Calculated properties

With GW (G0W0 from r2SCAN), we obtain for SbSeCl (C2/m, #12) a theoretical direct band gap of 2.248 eV. Calculations on Ga3Al2Bi3Sb2 (C2, #5) (biaxially strained by +0.8% in the (001) plane) with r2SCAN+SOC (remark: doubtful: the gap is so narrow that the bands may be crossed or inverted) yield a theoretical direct band gap of 0.040 eV. With HISS, we obtain for LuAgSSe (R-3m) (-3% biaxial strain in the (11-20) plane) a theoretical direct band gap of 2.752 eV. With LC-ωPBE+SOC, we obtain for CaWS4 (I41/a) a theoretical direct band gap of 6.457 eV. With DFT-HSE06, we obtain for CdZn3SeTe3 (Amm2, #38) a theoretical direct band gap of 1.811 eV. Calculations on ScI3 (R-3, #148) (under biaxial strain of +3% in the (0001) plane, other dimensions fixed) with DD-RSH-CAM yield a theoretical direct band gap of 4.330 eV. With DFT-r2SCAN, we obtain for Pb2SnSeS2 (C2/c, #15) a theoretical direct band gap of 0.239 eV. With rev-vdW-DF2, we obtain for BaPb2I6 (R-3m, #166) a theoretical direct band gap of 2.195 eV.